Calculated properties

We ran PBE on the (010) face of TiNbSi₄ (Amm2) (7.0 Å film) and found that its density of electronic states g(E) within roughly 0.2 eV on either side of the Fermi level is 0.512 states/eV per atom. When Co substituting for Ni (next to 3 In, 2 Ni and 3 Sb) in Ni3In2Sb2 (Cm) (6.67% Co) is calculated with PBEsol, the density of electronic states g(E) within roughly 0.4 eV on either side of the Fermi level is 0.523 states/eV per atom. We ran SCAN on Ti₃Co₃SiGe₂ (P6̄) and found that its magnetic moment per atom is 0.19 μB per atom. When lanthanum copper oxyselenide (LaCuOSe) (P4/nmm) is calculated with LDA, the computed direct gap Eg,dir is 1.426 eV. Experiment gives LaCuOSe (P4/nmm) a band gap of 2.8 eV (ZrCuSiAs type).